Within PBEsol, at the excited state's structure, strontium bromide (Pnma, orthorhombic) is found to have an E_CBM − E(Ce³⁺ 5d) of 1.46 eV.
Ca(PF6)Cl (P-1) was studied in PBEsol, at the excited state's structure, where its E_CBM − E(Ce³⁺ 5d) equals 1.82 eV.